## NbSi2 [P6222], B migration by the interstitial mechanism, at the highest saddle for diffusion within the (001) plane, B next to 2 Si and 1 Nb, host Si displaced off the lattice sites
r2SCAN results
lower B vibrational frequency ħω normal to the jump path in a rigid host lattice: 52 meV
upper local-mode energy ħω_⊥ of boron transverse to the path (frozen host): 103 meV

## tantalum hemicarbide (Ta2C) [#164], boron interstitial (B_{i}), another low-energy configuration, substitutional B on the C sublattice with the ejected C left off-lattice, B with 6 Ta and 1 C neighbors and 0.11 Å from the closest C site of the perfect crystal
r2SCAN results
B LVM energy (lowest of 3 modes, fixed host): 85 meV
intermediate ħω of the three localized B modes in a rigid host lattice: 89 meV
ħω_max of the three B modes (fixed host): 89 meV